{"formula": "cubic BaCl2", "sg": "Fm-3m", "xc": "r2SCAN and r2SCAN+rVV10", "highest polar longitudinal frequency [cm-1]": 210}
{"formula": "Ca3LaAs3", "sg": "P213", "xc": "r2SCAN and r2SCAN+rVV10", "highest polar longitudinal frequency [cm-1]": 240}